{"compound": "substitutional Si on the W site next to Se vacancy in freestanding 2H-WSe2 monolayer", "method": "HSE", "remark": "a lower bound, as the guest's own compounds aren't counted; not checked against measurements", "formation energy of the neutral defect under W-rich conditions, with μ_Si referenced to diamond-structure Si [eV]": 4.18, "formation energy of the neutral defect under Se-rich conditions, with μ_Si referenced to diamond-structure Si [eV]": 3.21}
{"compound": "single C-for-S substitution in a freestanding 2H-WS2 monolayer strained in plane to εxx = εyy = −2%", "method": "r²SCAN+rVV10", "remark": "a lower bound, as the guest's own compounds aren't counted; not checked against measurements", "neutral formation energy, W-rich, with C from graphite [eV]": 2.56, "neutral formation energy, S-rich, with C from graphite [eV]": 3.81}